Relaxed structures from a DFT study of Na on Al's site in Al7BN8 (Cm)

They can include metastable forms and reference structures, such as a clean host or a free molecule. Learned potentials proposed many of the starting structures, and made any amorphous part.

A periodic cell (Al104B15N120Na, charge -2), relaxed in r2SCAN with forces of up to 0.14 eV/Å left:
240
Lattice="9.7746 -9.1373 5.2844 -9.7746 -9.1373 -5.2844 4.8652 -9.1373 -10.5552" pbc="T T T"
Al 0.04 -13.709 -13.152
Al 0.056 -22.849 -13.137
Al 0.067 -19.793 -13.144
N -1.828 -19.716 -13.098
Al 0.026 -16.785 -13.108
Al -4.869 -16.732 -13.112
N -1.792 -16.905 -12.76
N 0.831 -21.329 -12.292
N 0.668 -18.297 -12.26
N -4.243 -15.218 -12.263
N 0.807 -15.229 -12.293
B -2.42 -18.169 -12.187
Al -2.396 -15.243 -12.219
N 2.974 -21.303 -10.674
N 2.965 -15.228 -10.68
N -1.923 -12.177 -10.682
N 3.065 -24.309 -10.566
N -1.923 -18.301 -10.574
Al -0.028 -18.274 -10.553
Al -4.901 -15.217 -10.55
Al 4.861 -15.226 -10.551
Al -0.024 -12.186 -10.565
Al 4.837 -9.159 -10.564
Al 4.933 -24.374 -10.513
Al 0.125 -21.307 -10.54
N 3.131 -18.262 -10.531
N -1.772 -15.191 -10.479
Al 0.099 -15.226 -10.538
N 3.123 -12.189 -10.548
Al 2.485 -13.673 -9.652
Al 2.475 -10.695 -9.666
N 5.104 -25.93 -9.617
Al 2.468 -22.854 -9.645
N 5.474 -22.821 -9.642
N 0.617 -19.766 -9.63
Al 2.492 -19.752 -9.645
N 5.483 -19.815 -9.632
N 0.601 -16.77 -9.636
Al 2.48 -16.777 -9.647
N -4.281 -16.712 -9.627
Al -2.396 -16.708 -9.622
N 5.484 -16.72 -9.63
N -4.29 -13.713 -9.628
Al -2.41 -13.713 -9.621
N 0.605 -13.677 -9.641
N 5.485 -13.735 -9.635
N 0.593 -10.691 -9.645
N 5.493 -10.642 -9.642
Al 4.95 -22.858 -7.86
Al 0.072 -19.802 -7.859
Al 4.949 -19.78 -7.854
Al 9.821 -19.815 -7.861
Al 4.952 -16.756 -7.852
Al 0.066 -16.726 -7.858
Al 9.827 -16.741 -7.861
Al -4.822 -13.677 -7.851
Al 0.069 -13.702 -7.862
Al 4.955 -13.682 -7.857
N -6.743 -10.827 -7.86
Al -4.827 -10.653 -7.854
Al 0.063 -10.639 -7.865
Al 4.975 -10.642 -7.861
N 3.029 -22.958 -7.807
N 7.9 -22.734 -7.816
N 7.906 -19.92 -7.796
N 3.033 -19.661 -7.794
N 3.032 -16.868 -7.799
N -1.849 -16.608 -7.779
N 7.913 -16.63 -7.8
N -1.85 -13.809 -7.784
N 7.914 -13.84 -7.792
N 3.038 -13.576 -7.82
N 3.039 -10.745 -7.836
N -1.848 -10.527 -7.808
N 2.985 -7.455 -7.729
N 0.657 -21.311 -6.992
Al 2.497 -21.32 -6.991
N 5.695 -21.317 -7.015
B 7.322 -21.326 -7.005
N 10.407 -21.329 -6.999
N 0.817 -18.262 -7.015
B 2.446 -18.258 -6.994
N 5.537 -18.27 -6.986
Al 7.381 -18.271 -6.973
N 10.559 -18.28 -7.025
N -4.063 -15.21 -7.011
B -2.431 -15.215 -6.988
N 0.658 -15.215 -6.995
Al 2.501 -15.213 -6.987
N 5.707 -15.227 -7.015
B 7.345 -15.226 -6.995
N 10.414 -15.23 -7.007
B -7.313 -12.202 -7.015
N -4.231 -12.164 -6.991
Al -2.389 -12.162 -6.974
N 0.816 -12.166 -7.033
N 5.542 -12.168 -7.001
Al 7.385 -12.172 -6.984
B 2.465 -12.137 -7.019
N -4.038 -9.117 -7.028
B -2.432 -9.121 -7.009
N 0.648 -9.136 -6.99
Al 2.488 -9.126 -6.969
N 5.702 -9.114 -6.984
N 2.978 -12.129 -5.508
N 2.969 -18.256 -5.39
N 12.702 -18.316 -5.446
N -1.903 -15.218 -5.394
N 7.892 -15.244 -5.403
N -6.795 -12.234 -5.418
N -6.542 -9.339 -5.382
N -1.901 -9.125 -5.399
N 2.973 -6.076 -5.384
N 3.13 -21.319 -5.269
Al 5.005 -21.31 -5.255
Al 0.122 -18.269 -5.26
Al 4.871 -18.264 -5.271
Al -0.003 -15.213 -5.277
N 3.137 -15.206 -5.258
Al 5.021 -15.214 -5.254
Al 9.8 -15.242 -5.27
Al -4.898 -12.163 -5.272
N -1.732 -12.174 -5.259
Al 0.141 -12.172 -5.265
Al 4.878 -12.183 -5.282
N 8.029 -12.173 -5.255
Al -4.765 -9.157 -5.263
Al -0.006 -9.128 -5.274
Al 0.107 -6.087 -5.256
N 8.025 -18.266 -5.25
Al 9.918 -18.261 -5.247
N 3.131 -9.122 -5.243
Al 5.01 -9.13 -5.241
N 0.604 -19.82 -4.368
Al 2.484 -19.832 -4.384
N 5.494 -19.761 -4.357
Al 7.377 -19.755 -4.364
Al -2.394 -16.776 -4.37
Al 7.38 -16.777 -4.359
N 0.6 -16.719 -4.36
Al 2.479 -16.686 -4.354
N 10.445 -16.728 -4.353
Al 12.399 -16.718 -4.358
N -4.263 -13.671 -4.358
Al -2.378 -13.658 -4.362
N 0.633 -13.722 -4.37
N 5.57 -13.677 -4.41
Al 7.421 -13.681 -4.383
Al 2.522 -13.644 -4.438
Al -2.367 -10.685 -4.363
Al -7.252 -10.64 -4.383
N 0.625 -10.628 -4.356
Al 2.512 -10.625 -4.358
N -4.314 -7.58 -4.359
Al -2.429 -7.577 -4.371
N 0.612 -7.629 -4.357
Al 2.494 -7.629 -4.357
N 0.606 -4.54 -4.357
Al 2.489 -4.53 -4.367
N 5.485 -16.77 -4.35
N 10.366 -13.72 -4.349
N -4.22 -10.695 -4.35
N 5.475 -10.688 -4.341
Al 7.364 -10.711 -4.33
Na -7.31 -7.675 -4.279
N 3.208 -13.337 -2.812
Al 0.043 -16.799 -2.586
Al 9.871 -16.753 -2.587
Al 4.953 -16.721 -2.562
Al 0.141 -13.703 -2.577
Al 9.839 -13.685 -2.571
Al 4.985 -13.63 -2.64
Al 0.089 -10.666 -2.575
Al 4.936 -10.639 -2.566
Al 0.062 -7.593 -2.583
Al 4.954 -7.605 -2.57
Al 0.061 -4.582 -2.582
N -1.86 -16.88 -2.53
N 7.943 -16.862 -2.526
N 3.007 -16.646 -2.487
N -1.803 -13.581 -2.531
N 7.935 -13.569 -2.521
N -1.818 -10.783 -2.519
N 7.935 -10.778 -2.498
N 3.024 -10.404 -2.495
N 3.041 -7.696 -2.516
N -1.853 -7.486 -2.529
N -1.854 -4.697 -2.533
N 3.037 -4.447 -2.527
N 5.54 -15.185 -1.756
Al 2.497 -18.354 -1.697
N 0.65 -18.298 -1.728
N 0.819 -15.294 -1.716
Al -2.389 -15.216 -1.726
Al 7.381 -15.213 -1.714
N 10.576 -15.212 -1.719
B 12.207 -15.242 -1.701
B -2.408 -12.18 -1.719
N 0.679 -12.175 -1.708
B 7.344 -12.159 -1.703
Al 2.528 -12.083 -1.735
N 5.753 -12.146 -1.723
Al -2.37 -9.14 -1.705
N 0.815 -9.114 -1.735
B 2.464 -9.107 -1.736
N 5.545 -9.12 -1.712
Al 7.384 -9.127 -1.698
B -2.442 -6.092 -1.725
N 0.654 -6.086 -1.712
Al 2.497 -6.076 -1.698
Al -2.39 -3.053 -1.715
N 0.818 -3.056 -1.745
B 2.347 -15.555 -1.517
N 2.992 -15.089 -0.305
N 7.872 -12.182 -0.106
N 2.983 -9.115 -0.105
Al 4.843 -15.228 -0.044
N 8.004 -15.227 0.023
Al 0.006 -12.18 -0.001
Al 5.008 -12.181 0.01
Al 9.764 -12.183 0.006
N 3.136 -12.144 0.014
Al 0.139 -9.128 0.021
Al 4.88 -9.13 0.003
N 8.02 -9.132 0.029
N 3.141 -6.094 0.027
Al 5.017 -6.078 0.029
Al 0.142 -3.046 0.02
Al 2.489 -13.674 0.849
N 5.48 -13.736 0.908
Al 7.361 -13.739 0.91
Al 2.5 -10.677 0.914
N 5.499 -10.632 0.918
Al 7.378 -10.628 0.911
Al 2.5 -7.577 0.918
N 5.503 -7.632 0.917
Al 2.5 -4.606 0.916
Al 9.838 -10.665 2.697
N 7.919 -10.551 2.744
B 7.326 -9.156 3.568

A periodic cell (Al104B15N120Na, charge +1, atomic moments summing to 0.7 μB), relaxed in r2SCAN with forces of up to 0.12 eV/Å left:
240
Lattice="9.7746 -9.1373 5.2844 -9.7746 -9.1373 -5.2844 4.8652 -9.1373 -10.5552" pbc="T T T"
Na -2.6 -17.358 -14.311
N -1.385 -15.801 -13.571
Al 0.074 -19.756 -13.141
Al -4.905 -16.698 -13.123
Al 0.064 -13.649 -13.113
N -1.889 -19.664 -13.031
N 0.801 -21.295 -12.296
N 0.607 -18.196 -12.31
N -4.206 -15.214 -12.289
N 0.917 -15.14 -12.256
Al -2.391 -14.945 -12.255
B -2.585 -18.72 -12.032
N 2.964 -21.302 -10.688
N -1.939 -18.334 -10.703
N 3.002 -15.209 -10.658
N 3.123 -24.303 -10.585
Al 4.862 -21.32 -10.554
Al -0.009 -18.264 -10.582
Al -4.895 -15.21 -10.564
N -1.745 -15.219 -10.569
N -1.914 -12.123 -10.626
Al -0.015 -12.147 -10.55
Al 0.113 -21.319 -10.54
N 3.115 -18.263 -10.548
Al 0.143 -15.203 -10.543
N 3.139 -12.169 -10.536
Al 2.473 -22.86 -9.66
N 0.591 -19.757 -9.658
Al 2.478 -19.752 -9.659
N 0.591 -16.769 -9.659
Al 2.487 -16.77 -9.659
N -4.279 -16.72 -9.658
Al -2.41 -16.704 -9.675
N -4.266 -13.719 -9.653
Al 2.493 -13.652 -9.651
Al 2.474 -10.68 -9.666
N 5.515 -10.633 -9.656
N 5.15 -25.929 -9.612
N 5.505 -22.822 -9.64
N 5.491 -19.823 -9.64
N 5.494 -16.731 -9.641
Al -2.385 -13.706 -9.64
N 0.607 -13.658 -9.639
N 5.498 -13.727 -9.637
N 0.607 -10.662 -9.632
Al 4.925 -22.827 -7.859
Al 0.072 -19.802 -7.869
Al 4.942 -19.758 -7.858
Al 9.834 -19.778 -7.855
Al 4.948 -16.752 -7.867
Al 0.062 -16.734 -7.876
Al 9.833 -16.723 -7.864
Al -4.812 -13.682 -7.873
Al 0.068 -13.703 -7.866
Al 4.949 -13.695 -7.867
Al -4.83 -10.655 -7.859
Al 4.935 -10.696 -7.901
Al 0.067 -10.634 -7.864
N 3.03 -22.953 -7.817
N 7.918 -19.828 -7.8
N 3.02 -19.651 -7.819
N 3.028 -16.867 -7.821
N -1.852 -16.632 -7.839
N 7.913 -16.592 -7.798
N -1.848 -13.826 -7.807
N 7.927 -13.831 -7.817
N 3.032 -13.561 -7.808
N -6.743 -10.786 -7.848
N 3.039 -10.765 -7.816
N -1.843 -10.516 -7.798
N 7.905 -22.439 -7.675
N 2.993 -7.461 -7.738
N 0.657 -21.311 -7.011
Al 2.498 -21.31 -6.997
N 5.67 -21.278 -7.01
N 10.437 -21.276 -6.975
B 7.347 -21.208 -6.965
N 0.813 -18.265 -7.035
B 2.448 -18.275 -7.026
N 10.58 -18.252 -7.026
N 5.535 -18.249 -6.991
Al 7.378 -18.223 -6.969
N -4.063 -15.223 -7.036
B -2.439 -15.212 -7.013
N 0.653 -15.222 -7.014
Al 2.493 -15.22 -7.016
N 5.701 -15.22 -7.02
B 7.343 -15.239 -7.008
N 10.414 -15.211 -7.003
Al 7.373 -12.251 -6.974
B -7.31 -12.187 -7.033
N -4.225 -12.172 -7.009
Al -2.387 -12.165 -6.994
N 0.825 -12.171 -7.023
B 2.447 -12.174 -7.018
N 5.537 -12.181 -6.997
N 5.746 -9.178 -6.992
N -4.037 -9.13 -7.036
B -2.414 -9.143 -7.011
N 0.658 -9.13 -7.002
Al 2.482 -9.133 -6.979
N 2.981 -18.28 -5.428
N 12.714 -18.301 -5.449
N -1.91 -15.226 -5.425
N 7.868 -15.225 -5.402
N -6.772 -12.242 -5.427
N 2.986 -12.169 -5.414
N -6.526 -9.283 -5.358
N -1.854 -9.166 -5.421
N 2.984 -6.084 -5.393
N 3.133 -21.316 -5.273
Al 5.009 -21.294 -5.255
Al 0.116 -18.274 -5.279
Al 4.882 -18.264 -5.276
Al 9.919 -18.244 -5.252
Al -0.017 -15.226 -5.301
N 3.131 -15.225 -5.291
Al 5.012 -15.227 -5.267
Al 9.781 -15.231 -5.275
Al -4.877 -12.181 -5.291
N -1.745 -12.181 -5.271
Al 0.122 -12.173 -5.271
Al 4.88 -12.187 -5.277
N 8.005 -12.195 -5.251
Al -4.728 -9.152 -5.273
Al 0.022 -9.149 -5.287
N 3.129 -9.142 -5.252
Al 0.149 -6.08 -5.263
N 8.029 -18.244 -5.247
Al 4.984 -9.138 -5.223
Al 2.482 -16.738 -4.454
Al -7.245 -10.686 -4.476
N 0.611 -19.813 -4.38
Al 2.491 -19.831 -4.385
N 5.493 -19.751 -4.351
Al -2.396 -16.777 -4.383
Al 7.381 -16.767 -4.357
N 0.61 -16.723 -4.384
N 10.443 -16.707 -4.358
Al 12.38 -16.703 -4.382
N -4.266 -13.682 -4.375
Al -2.394 -13.668 -4.39
N 0.61 -13.728 -4.377
Al 2.481 -13.72 -4.449
Al 7.38 -13.694 -4.359
N 10.368 -13.719 -4.353
Al -2.375 -10.692 -4.372
N 5.496 -10.69 -4.351
N 0.623 -10.643 -4.353
Al 2.495 -10.634 -4.358
N -4.084 -7.653 -4.403
Al -2.258 -7.608 -4.395
N 0.618 -7.639 -4.362
Al 2.497 -7.64 -4.367
N 0.624 -4.53 -4.366
Al 2.501 -4.524 -4.375
Al 7.375 -19.723 -4.343
N 5.491 -16.76 -4.346
N 5.49 -13.685 -4.348
N -4.249 -10.704 -4.346
Al 7.369 -10.747 -4.307
Al -4.564 -7.476 -2.661
Al 0.049 -16.79 -2.609
Al 4.968 -16.734 -2.565
Al 9.868 -16.749 -2.593
N 3.009 -16.57 -2.579
N 3.007 -13.891 -2.566
Al -4.797 -13.702 -2.597
Al 0.045 -13.668 -2.604
Al 4.963 -13.736 -2.57
Al 9.839 -13.69 -2.575
Al 0.077 -10.665 -2.578
Al 4.953 -10.659 -2.567
Al 0.098 -7.599 -2.574
Al 4.963 -7.622 -2.583
Al 0.111 -4.571 -2.581
N 7.938 -16.851 -2.522
N -1.844 -16.848 -2.549
N -1.851 -13.559 -2.547
N 7.909 -13.583 -2.51
N -1.844 -10.768 -2.52
N 7.929 -10.79 -2.508
N 3.045 -10.574 -2.519
N 3.049 -7.75 -2.53
N -1.809 -7.481 -2.517
N -1.79 -4.667 -2.504
N 3.05 -4.445 -2.539
B 2.331 -15.243 -2.221
N 0.875 -15.23 -1.797
N 0.663 -18.268 -1.733
Al 2.501 -18.271 -1.684
Al -2.391 -15.209 -1.73
Al 7.38 -15.23 -1.682
N 10.593 -15.214 -1.731
B 12.204 -15.24 -1.706
B -2.428 -12.162 -1.725
N 0.656 -12.189 -1.718
Al 2.487 -12.209 -1.693
N 5.692 -12.196 -1.731
B 7.347 -12.203 -1.702
Al -2.378 -9.115 -1.719
N 0.837 -9.141 -1.738
B 2.458 -9.138 -1.709
N 5.547 -9.138 -1.727
Al 7.386 -9.132 -1.712
N 0.685 -6.087 -1.718
Al 2.52 -6.093 -1.714
B -2.367 -6.017 -1.688
Al -2.364 -3.021 -1.708
N 0.843 -3.037 -1.748
N 5.501 -15.227 -1.649
N 7.879 -12.178 -0.132
N 2.992 -9.145 -0.136
Al 0.143 -15.246 0.024
N 8.056 -15.208 0.024
N 3.147 -12.227 0.028
Al 5.038 -12.196 0.038
Al 9.778 -12.174 -0.009
Al 0.133 -9.137 0.016
Al 4.892 -9.136 -0.006
N 8.018 -9.128 0.01
Al 0.027 -6.088 0.001
N 3.15 -6.111 0.01
Al 5.022 -6.09 0.011
Al 0.147 -3.048 0.006
Al 5.018 -15.269 0.134
Al 7.439 -13.722 0.939
Al 2.513 -10.68 0.91
N 5.502 -10.632 0.914
Al 7.387 -10.623 0.903
Al 2.509 -7.589 0.908
N 5.501 -7.637 0.91
Al 2.512 -4.624 0.895
N 3.323 -15.26 0.989
N 5.575 -13.699 0.964
Al 2.485 -13.571 1.105
Al 9.86 -10.646 2.686
N 7.94 -10.528 2.738
B 7.333 -9.146 3.564
Al 9.745 -9.143 5.257

A periodic cell (Al104B15N120Na, charge -2), relaxed in r2SCAN with forces of up to 0.14 eV/Å left:
240
Lattice="9.7746 -9.1373 5.2844 -9.7746 -9.1373 -5.2844 4.8652 -9.1373 -10.5552" pbc="T T T"
N -1.71 -20.114 -13.323
Al 0.047 -22.867 -13.134
Al 0.02 -16.803 -13.092
Al -4.867 -16.707 -13.12
Al 0.061 -13.713 -13.138
N -1.819 -16.858 -12.718
N 0.857 -21.363 -12.281
N 0.63 -18.343 -12.28
N 0.805 -15.245 -12.279
N -4.244 -15.206 -12.249
Al -2.403 -15.175 -12.199
B -2.533 -17.878 -11.967
N 2.978 -21.316 -10.666
N 2.967 -15.239 -10.67
N -1.907 -12.177 -10.673
N 3.092 -24.316 -10.564
N -1.951 -18.254 -10.564
Al -0.032 -18.282 -10.567
Al -0.005 -12.185 -10.55
Al 0.118 -21.327 -10.548
Al 4.872 -21.33 -10.548
N 3.114 -18.279 -10.539
Al -4.906 -15.214 -10.538
N -1.77 -15.18 -10.46
Al 0.103 -15.227 -10.524
Al 4.867 -15.237 -10.547
N 3.136 -12.201 -10.534
N 5.129 -25.929 -9.612
Al 2.473 -22.87 -9.646
N 5.485 -22.821 -9.627
N 0.59 -19.775 -9.637
Al 2.477 -19.77 -9.65
N 5.483 -19.822 -9.63
N 0.593 -16.785 -9.638
Al 2.477 -16.792 -9.649
N -4.286 -16.71 -9.605
Al -2.404 -16.665 -9.564
N 5.483 -16.738 -9.632
N -4.28 -13.717 -9.624
Al -2.403 -13.698 -9.604
N 0.614 -13.683 -9.627
Al 2.494 -13.68 -9.641
N 5.492 -13.746 -9.629
N 0.627 -10.699 -9.627
Al 2.513 -10.702 -9.643
N 5.51 -10.65 -9.638
Al 4.945 -22.853 -7.857
Al 0.06 -19.815 -7.858
Al 4.946 -19.792 -7.853
Al 4.95 -16.775 -7.853
Al 9.833 -16.761 -7.853
Al 0.073 -16.741 -7.852
Al -4.827 -13.692 -7.851
Al 0.076 -13.71 -7.85
Al 4.963 -13.7 -7.851
N -6.742 -10.834 -7.869
Al 0.081 -10.65 -7.856
N 3.026 -22.967 -7.8
N 7.918 -22.715 -7.797
N 7.916 -19.933 -7.793
Al 9.834 -19.823 -7.85
N 3.027 -19.677 -7.806
N 3.028 -16.881 -7.806
N 7.918 -16.675 -7.8
N -1.845 -16.619 -7.755
N 7.906 -13.956 -7.779
N -1.842 -13.82 -7.772
N 3.046 -13.579 -7.8
N 3.086 -10.759 -7.796
Al -4.83 -10.666 -7.849
Al 5.049 -10.645 -7.846
N -1.828 -10.544 -7.803
N 2.996 -7.465 -7.73
N 0.651 -21.322 -6.994
Al 2.491 -21.328 -6.991
N 5.702 -21.32 -7.008
B 7.336 -21.32 -7.001
N 10.424 -21.335 -6.985
N 0.813 -18.279 -7.017
B 2.449 -18.279 -6.998
N 5.542 -18.286 -6.987
Al 7.388 -18.295 -6.965
N 10.581 -18.292 -7.019
N 5.699 -15.251 -7.012
B 7.351 -15.26 -7.009
N -4.064 -15.226 -7.003
B -2.43 -15.221 -6.965
N 0.662 -15.228 -6.994
Al 2.506 -15.229 -6.987
N 10.419 -15.248 -7.001
Al 7.405 -12.282 -7.011
B -7.307 -12.227 -7.023
N -4.226 -12.184 -6.999
Al -2.388 -12.171 -6.971
N 0.844 -12.177 -7.017
B 2.478 -12.167 -6.997
N 5.556 -12.192 -6.983
N -4.015 -9.137 -7.031
B -2.418 -9.134 -7.009
N 0.666 -9.145 -6.986
Al 2.503 -9.134 -6.966
N 5.733 -9.066 -6.928
N -6.797 -12.284 -5.497
N 2.976 -18.282 -5.416
N 12.727 -18.326 -5.436
N 7.887 -15.254 -5.388
N -1.904 -15.229 -5.385
N 2.99 -12.176 -5.413
N -6.522 -9.373 -5.397
N -1.884 -9.125 -5.401
N 2.972 -6.091 -5.382
N 3.131 -21.333 -5.274
Al 5.008 -21.316 -5.251
Al 0.125 -18.279 -5.255
Al 4.88 -18.28 -5.271
Al 9.799 -15.254 -5.266
Al -0.002 -15.229 -5.274
N 3.143 -15.235 -5.267
Al 5.023 -15.242 -5.255
Al -4.901 -12.168 -5.279
N -1.719 -12.193 -5.262
Al 0.148 -12.186 -5.26
Al 4.889 -12.194 -5.277
N 8.014 -12.195 -5.256
Al -4.749 -9.18 -5.268
Al 0.002 -9.133 -5.274
Al 0.109 -6.1 -5.251
N 8.047 -18.282 -5.246
Al 9.942 -18.274 -5.241
N 3.128 -9.136 -5.232
Al 4.988 -9.132 -5.197
N -1.764 -6.107 -5.249
N 0.607 -19.831 -4.372
Al 2.489 -19.843 -4.385
N 5.504 -19.773 -4.352
Al 7.387 -19.761 -4.355
Al -2.384 -16.79 -4.354
N 5.515 -16.788 -4.361
Al 7.397 -16.793 -4.359
N 0.615 -16.73 -4.367
Al 2.501 -16.725 -4.364
N 10.46 -16.736 -4.351
Al 12.416 -16.725 -4.365
N -4.277 -13.682 -4.359
Al -2.392 -13.664 -4.363
N 0.627 -13.734 -4.368
Al 2.505 -13.733 -4.392
N 5.516 -13.692 -4.363
Al 7.397 -13.697 -4.365
Al -7.226 -10.719 -4.449
N -4.167 -10.71 -4.388
Al -2.338 -10.693 -4.375
N 0.622 -10.637 -4.353
Al 2.499 -10.634 -4.357
Al -2.434 -7.593 -4.361
Al 2.489 -7.641 -4.351
N 0.601 -4.549 -4.359
Al 2.484 -4.543 -4.374
N 10.368 -13.731 -4.346
N 5.481 -10.697 -4.337
Al 7.358 -10.723 -4.346
Na -7.28 -7.696 -4.301
N -4.324 -7.601 -4.337
N 0.614 -7.639 -4.348
Al 0.095 -16.768 -2.573
Al 4.961 -16.758 -2.578
Al 9.885 -16.766 -2.588
N 3.059 -16.659 -2.557
N 3.053 -13.774 -2.593
Al 0.086 -13.7 -2.584
Al 4.958 -13.731 -2.585
Al 9.838 -13.699 -2.57
Al -4.782 -10.739 -2.641
Al 0.085 -10.681 -2.571
Al 4.952 -10.662 -2.558
Al 0.057 -7.613 -2.576
Al 0.064 -4.593 -2.58
N 3.035 -4.49 -2.553
N -1.833 -16.886 -2.522
N 7.963 -16.878 -2.526
N -1.827 -13.586 -2.534
N 7.925 -13.588 -2.51
N -1.816 -10.794 -2.521
N 7.917 -10.795 -2.507
N 3.04 -10.528 -2.512
N 3.037 -7.749 -2.509
Al 4.948 -7.622 -2.548
N -1.859 -7.506 -2.518
N -1.851 -4.712 -2.522
N 0.814 -3.069 -1.75
N 0.672 -18.289 -1.728
Al 2.525 -18.306 -1.714
Al -2.382 -15.231 -1.718
N 0.819 -15.223 -1.744
B 2.47 -15.164 -1.686
N 5.561 -15.243 -1.725
Al 7.394 -15.246 -1.701
N 10.58 -15.224 -1.716
B 12.212 -15.243 -1.701
B -2.415 -12.209 -1.714
N 0.672 -12.19 -1.709
Al 2.514 -12.186 -1.703
N 5.708 -12.196 -1.727
B 7.336 -12.199 -1.707
Al -2.396 -9.167 -1.712
N 0.824 -9.141 -1.732
B 2.456 -9.141 -1.714
N 5.544 -9.143 -1.706
Al 7.385 -9.146 -1.686
B -2.439 -6.105 -1.714
N 0.653 -6.104 -1.712
Al 2.495 -6.104 -1.699
Al -2.372 -3.059 -1.703
N 3.013 -15.048 -0.273
N 7.863 -12.197 -0.114
N 2.987 -9.141 -0.117
Al 0.118 -15.238 0.021
Al 4.834 -15.243 -0.018
N 3.139 -12.151 0.028
Al 5.008 -12.199 0.03
Al 9.76 -12.191 0.005
Al 0.125 -9.145 0.022
Al 4.885 -9.147 0.014
N 8.022 -9.146 0.034
N 3.14 -6.123 0.024
Al 5.015 -6.095 0.037
Al 0.154 -3.055 0.022
Al 0.002 -0.023 -0.008
Al 7.37 -13.754 0.918
Al 2.504 -13.681 0.877
N 5.498 -13.747 0.925
Al 2.497 -10.688 0.919
N 5.505 -10.647 0.926
Al 7.385 -10.642 0.92
Al 2.5 -7.602 0.919
N 5.509 -7.649 0.923
Al 2.514 -4.621 0.913
Al 9.86 -10.661 2.701
N 7.937 -10.561 2.749
B 7.351 -9.163 3.57

A periodic cell (Al41B6N48Na, charge +2), relaxed in HSE06 with forces of up to 0.37 eV/Å left:
96
Lattice="9.7657 0 0.0055 4.8829 -9.1373 0.0027 -0.0177 0 -10.5579" pbc="T T T"
Al 10.031 -6.181 -10.47
N 8.012 -3.106 -10.548
Al 9.898 -3.075 -10.55
Al 2.517 -1.542 -9.759
N 10.651 -7.688 -9.695
Al 12.548 -7.636 -9.707
Al 2.514 -4.605 -9.655
N 5.522 -4.593 -9.652
Al 7.354 -1.559 -9.68
N 10.396 -1.521 -9.658
N 5.033 -7.686 -9.611
N 10.403 -4.585 -9.605
N 5.481 -1.602 -9.629
N 8.329 -6.113 -9.492
Al 7.344 -4.398 -9.462
Na 7.087 -8.267 -8.969
N 8.418 -6.675 -8.36
Al 10.218 -7.519 -7.955
Al 4.942 -4.558 -7.871
Al 4.938 -1.487 -7.866
Al 9.806 -1.536 -7.903
Al 4.823 -7.575 -7.812
N 3.055 -4.693 -7.807
Al 9.841 -4.487 -7.835
N 7.9 -1.565 -7.816
N 2.983 -1.379 -7.759
N 12.716 -7.44 -7.707
N 7.904 -4.184 -7.693
N 10.355 -9.08 -7.02
Al 12.217 -9.122 -6.96
N 5.564 -6.093 -7.023
B 12.23 -6.054 -6.957
N 10.622 -5.993 -6.985
Al 7.358 -5.798 -6.973
Al 2.486 -3.096 -6.978
N 5.677 -3.007 -7.013
N 10.423 -2.996 -6.979
B 7.329 -2.94 -6.968
N 0.853 -0.029 -7.003
B 2.285 -0.464 -6.753
N 12.736 -6.078 -5.393
N 7.838 -2.994 -5.385
N 2.932 -0.08 -5.439
Al 4.861 -6.085 -5.288
N 7.998 -6.101 -5.313
Al 9.88 -6.088 -5.266
N 3.108 -3.062 -5.262
Al 4.982 -3.037 -5.263
Al 9.737 -3.029 -5.271
Al 4.858 -0.009 -5.297
N 7.973 -0.002 -5.25
Al 0.066 -0.017 -5.235
Al 7.326 -7.613 -4.475
N 5.468 -7.596 -4.394
N 10.332 -7.641 -4.376
Al 12.227 -7.641 -4.372
N 5.49 -4.593 -4.381
Al 7.362 -4.568 -4.427
Al 2.459 -4.542 -4.377
N 10.336 -4.544 -4.358
N 5.454 -1.493 -4.367
N 10.361 -1.548 -4.353
Al 2.463 -1.625 -4.312
Al 7.334 -1.482 -4.344
Al 4.918 -7.675 -2.611
Al 9.825 -7.625 -2.589
N 7.87 -7.452 -2.611
N 7.874 -4.78 -2.569
Al 9.824 -4.609 -2.581
N 3.009 -4.452 -2.554
Al 4.915 -4.55 -2.61
Al 4.926 -1.546 -2.577
Al 9.823 -1.537 -2.578
N 12.784 -7.75 -2.545
N 3.013 -1.686 -2.524
N 7.906 -1.444 -2.536
B 7.198 -6.125 -2.246
N 5.753 -6.119 -1.804
N 5.705 -0.022 -1.777
N 10.374 -6.115 -1.699
Al 12.243 -6.104 -1.742
B 2.45 -3.075 -1.745
N 5.533 -3.071 -1.734
Al 7.359 -3.08 -1.711
N 10.574 -3.077 -1.747
B 7.319 -0.061 -1.734
N 0.663 -0.015 -1.749
Al 2.498 -0.002 -1.676
N 2.992 -3.101 -0.156
N 7.869 -0.105 -0.228
Al 5.006 -6.125 -0.004
N 12.898 -6.043 -0.049
Al 4.885 -3.075 -0.02
N 3.232 -0.092 -0.046
Al 9.741 -0.064 -0.05
Al 5.053 -0.027 0.002
